DFT results

gaseous VMe⁺ (quartet, cation of: methylvanadium) was studied in ωB97X-D3(BJ) (remark: a structure keeps a stray imaginary mode), where its V–C distance equals 2.033 Å.
gaseous VEt4 was studied in PBE0-D3(BJ), where its V-C bond length (central atom to ligand) equals 2.012 Å, its intrinsic atomic orbital (IAO) charge of the central V atom equals 1.29 e and its atoms-in-molecules (AIM) charge of the central V atom equals 1.69 e.
Within PBE0-D3(BJ), gaseous V(tBu)Cl3 is found to have a V-C bond length (central atom to ligand) of 1.986 Å, a shortest V-Cl bond in the coordination sphere of the central atom of 2.159 Å, a largest V-Cl separation between central V and a ligand Cl of 2.176 Å, an intrinsic atomic orbital (IAO) charge of the central V atom of 1.17 e and an atoms-in-molecules (AIM) charge of the central V atom of 1.76 e.
gaseous VMe3 (name: trimethylvanadium) was studied in ωB97X-D3(BJ), where its center–ligand internuclear distance R(V–C) equals 2.055 Å, its C-V-C bond angle (min.) equals 119 ° and its widest angle at vanadium between two V–C bonds equals 120 °.